Calculated properties

| compound | symmetry | theory | computed band gap [eV] | experiment |
|---|---|---|---|---|
| cubic TiRhZnAl | F-43m | HSE06 | 0.21 | - |
| La6IrSe5 | C2/m | HSE06 | 0.00 | - |
| orthorhombic FrVTeO6 | Imma | HSE06 | 2.85 | - |
| orthorhombic Au5Zn2In | Cmmm | r²SCAN | 0.00 | - |
| tetragonal MgFeCrO4 | P4_122 | HSE06 | 3.17 | - |
| CaSnS2F | P4/nmm | HSE06 | 0.00 | - |
| Y2HfPt3Si4 | P-4m2 | HSE06 | 0.00 | - |
| triclinic Bi3W2SbO12 | P1 | HSE06 | 2.80 | - |
| monoclinic Fr2SnPo3 | C2/m | r²SCAN+rVV10 | 0.68 | - |
| orthorhombic CsLaZnTe3 | Cmcm | HSE06 | 2.27 | band gap = 2.12 eV (orthorhombic, approximate) |
| trigonal Pa2CI2 | P-3m1 | HSE06 | 0.00 | - |
| orthorhombic Rh6Be5As | Cmmm | r²SCAN | 0.00 | - |
| monoclinic Na3NpSb2Se6 | C2/m | HSE06 | 1.99 | - |
| trigonal MnPaReO6 | P-31c | HSE06 | 1.50 | - |
| monoclinic C8H20I4N2O2Pb | C2/c | HSE06 | 2.49 | - |
| monoclinic Na2US3 | C2/m | HSE06 | 2.39 | - |